DFT results

compound  symmetry  case  functional  remark  result
LaNiGe2(010)  Cmcm  Ge termination above La  r²SCAN  -  isotropic surface stress f (tensile positive) 0.2 N/m
Fe5Si3(100)  Im-3m  4 Fe termination above FeSi3  r²SCAN  -  WF 4.4 eV
zinc-blende boron nitride  -  C replacing B  r²SCAN  -  metastable (0/+1) defect level above the top of the valence band 4.53 eV; metastable (−1/0) defect level above the top of the valence band 4.52 eV
YPdGe(100)  Imm2  YPdGe termination above YPdGe  r²SCAN  -  isotropic surface stress f (tensile positive) 1.8 N/m
Sm2O2(CN2)  P-3m1  S replacing N, at the defect's most favorable μ limit  r²SCAN with HSE06 band edges  further charges may be stable  E_form at the VBM (q = +1) 1.64 eV; E_form at the VBM (q = 0) 4.55 eV; E_form at the VBM (q = -1) 7.52 eV
Cu2CdGeTe2Se2  I-42m  random alloy  HSE  -  Eg to the CB edge at the BZ-boundary k-point (0.5, 0.5, 0) 0.95 eV
Sr2PtIrO6(110)  C2/m  half a plane of Pt termination above O  r²SCAN  -  displacement of surface platinum atoms away from the middle of the slab -0.46 Å
Cu6As4S9  P1  native Cu interstitial  HSE  -  (−1/+1) defect level above the top of the valence band 0.56 eV; (−1/+1) defect level below the bottom of the conduction band 0.55 eV